formula, symmetry, case, theory, remark, result
C10H4F3NO2S, P21/c, at 4 GPa, rVV10, without LO-TO splitting, top zone-centre optical mode 3247 cm^-1
In6GaP4As3, R3m, -, PET-OMAD-S (machine-learned potential), -, cell volume per atom 25.8 Å^3/atom
Ba₂SnTe₃ (barium tin telluride), P3̄m1, -, HSE06 hybrid DFT, -, cell volume per atom 39.8 Å^3/atom
Ag4CdHgSn2S4Se4, P1, -, HSE12s, -, computed band gap Eg 0.99 eV
Ta₅WMo₆ intermetallic, Immm, -, WC, -, density of states within about 0.4 eV of the Fermi energy 0.618 states/eV per atom
AlCuSSe, I2₁2₁2₁, -, GLLB-SC, -, computed minimum direct energy gap 3.119 eV
YTaN₂ (yttrium tantalum nitride), P3m1, P3m1 atomic arrangement with 38% mixed pairs, DFT (PBEsol), -, E_form -1.55 eV atom⁻¹
InGa5P6, Pmm2, -, PET-OMat-S (machine-learned potential), -, incompressibility 72 GPa